First-principles data

Crystal & Space group & Functional & Result \\
\hline
Cs$_{2}$Te$_{2}$Zn & Ibam & r²SCAN+rVV10 shifted to the HSE06 gap & photon energy hν at the 1 per micron onset of direct absorption 3.20 eV; theoretical optical absorption onset relative to E$_{g}$ 0.17 eV; photon energy hν at the 10 per micron onset of direct absorption 3.48 eV; 589 nm absorption coefficient due to k-conserving transitions 0.00 per μm; maximum theoretical PV efficiency for a 0.5-micrometer-thick absorber (direct absorption only) 2.7 % \\
CsPo2O6 & Fd-3m & r²SCAN & EFG tensor eigenvalue V$_{zz}$ for Cs 0.00 ×10²¹ V/m²; EFG tensor eigenvalue V$_{zz}$ for Po -10.6 ×10²¹ V/m²; polonium electric field gradient (EFG) asymmetry parameter 0.00; EFG tensor eigenvalue V$_{zz}$ for O 15.5 ×10²¹ V/m²; oxygen electric field gradient (EFG) asymmetry parameter 0.39; absolute value of the nuclear quadrupole coupling constant of oxygen 9.60 MHz \\
BaMg4Pd & Pmma & r²SCAN & 5d-projected local density of states at the Fermi level per eV per barium atom 1.07; 4d-projected local density of states at the Fermi level per eV per palladium atom 0.10 \\
AsCuHf$_{2}$ & P2$_{1}$/m & r²SCAN & absolute value of the nuclear quadrupole coupling constant of arsenic 22.0 MHz; frequency of the uppermost As NQR line 11.1 MHz \\